First-principles data

We ran rSCAN on monoclinic Li₂LaBiSe₃S (Pm) (remark: doubtful: it includes the strain energy of another functional's geometry) and found that its mixing enthalpy with respect to P2/m Li₂LaBiSe₄ and P2/m Li₂LaBiS₄ is -5.345 meV atom⁻¹.